| Formula | Space group | Case | expt. | Theory | Remark | Result |
|---|---|---|---|---|---|---|
| the reaction SiHBr2* → SiHBr* + Br* on Si-terminated tetragonal MoSi2(112) | - | - | - | r²SCAN+rVV10//rev-vdW-DF2 | not checked against measurements | Δ_rE for separately adsorbed species -0.51 eV |
| a-SiO₂ (F coverage: 4.1 nm⁻²) | - | Mo(CO)6 adsorbed, A = 1.45 nm² per cell | - | transition-state theory on rev-vdW-DF2//r²SCAN+rVV10 | not checked against measurements; one patch of a glass that a learned potential made; the slab has a lower form | 150 °C rate constant for desorption as the intact molecule, as log10(k/s⁻¹) 12.5 |
| Si–Si bond rupture on H₂O attack in aqueous medium (silicon represented by the cluster Si(SiH₃)₂F–SiH₃) | - | neat H₂O, associative path, 3 added explicit H₂O | - | DLPNO-CCSD(T)/CBS//B3LYP-D4 plus ωB97M-V/SMD solvation | this method missed its lab check | complexation free energy at 25 °C (reactant complex minus separated reactants) 22.2 kJ mol⁻¹; Gibbs free energy of the intermediate (adduct) relative to the separated reactants at 25 °C 94.7 kJ mol⁻¹; Gibbs free energy of TS2 (Si–Si cleavage with 2 H transfers) relative to the separated reactants at 25 °C 116.9 kJ mol⁻¹; product-complex free energy at 25 °C, referenced to the free reactants -66.4 kJ mol⁻¹ |
| ZrBr₄(s) | - | molecular crystal, space group Pa-3, 8 formula units per primitive cell, hypothetical packing copied from the Ti analogue | - | rev-vdW-DF2 | this method missed its lab check on differences between like compounds; melting and decomposition are ignored; may be wrong, to judge by measurements; the real compound may be bridged, and far less volatile; this functional's sublimation energies depend on the pseudopotentials | log₁₀(P_sat/Pa) at -50 °C -0.2; log₁₀(P_sat/Pa) at 0 °C 2.3; log₁₀(P_sat/Pa) at 25 °C 3.2; log₁₀(P_sat/Pa) at 50 °C 4.0; equilibrium sublimation temperature at p = 1 Torr 269 K |
| amorphous In-Ga-Zn-O (In:Ga:Zn = 1:1:2) | - | Ga atom (bonded to 4 O; 3.67 Å from the defect) at interstitial H (charge -1; as a hydroxyl; nearest metals Zn at 2.5 Å, Zn at 2.5 Å, Zn at 2.6 Å, Ga at 2.7 Å and In at 2.8 Å) | - | LAK on r²SCAN geometries | such values missed their lab check; a learned potential made the glass; metals trap two of the electrons, and in HSE06 such forms are almost never as stable as charge +1; includes a lasting rearrangement of the glass | NQCC C_Q for Ga-71 -16.1 MHz |
| COOH on N/Ti-terminated TiN(100) | - | - | - | optB88-vdW//rev-vdW-DF2 | the same calculation in rev-vdW-DF2 missed its lab check | formation energy E_f with respect to gaseous H₂O, CH₄ and H₂ 1.16 eV |
| the gas-phase ion-pair formation e⁻ + C4H2 → C2H⁺ + C2H⁻ + e⁻ | - | parent molecule: butadiyne | - | ωB97M-V//ωB97X-D3(BJ) | not checked against measurements | 0 K thermochemical threshold energy 15.50 eV |
| gas-phase dissociative electron attachment e⁻ + GaH(OMe) → Ga(OMe) + H⁻ | - | - | - | B2GP-PLYP-D3(BJ)//ωB97X-D3(BJ) | not checked against measurements | 0 K thermochemical threshold energy 0.47 eV |
| the aqueous cleavage of the Si-Si bond of Si(OH)3-SiH3 (a cluster model of silicon) by water | - | 4 further explicit waters, in pure water, associative path | - | PBE0-D3(BJ)/SMD//B3LYP-D4 | this method missed its lab check; the change with temperature is unreliable | log10 k (Eyring, per bond, k in s⁻¹, 80 °C, pure water) -1.8; log10 k (Eyring, per bond, k in s⁻¹, 160 °C, pure water) -0.8 |
| α-ditantalum carbide | P3̄m1 | - | formation enthalpy -197.5 kJ/mol (298 K) | rev-vdW-DF2 | not checked against measurements | enthalpy of formation -0.6 eV per atom |
| Ru(0001)-supported Ru3 cluster | - | most stable horizontal arrangement | - | r²SCAN+rVV10 | - | d_min(Ru-Ru) in the cluster 2.48 Å; distance to the nearest surface Ru atom 2.46 Å; Q_Bader of the cluster -0.04 e; Hirshfeld-partitioned net spin moment on the supported cluster 0.0 μ_B; adhesion energy from a single-point free-cluster reference at the supported geometry (positive if bound) 10.47 eV |
| indium gallium zinc oxide | P2/m | Vac_Ga center, Ga and Zn ordered in rows, charge 0, spin 1/2, about C1 symmetry, nucleus: Zn with 5 O at 1.95 to 2.24 Å, 2.94 Å from the atom with the most spin | - | PBEsol on HSE06 geometries | the state is in doubt | C_Q(⁶⁷Zn) 18.1 MHz; integrated spin magnetization in the atom's Voronoi volume 0.005 electrons |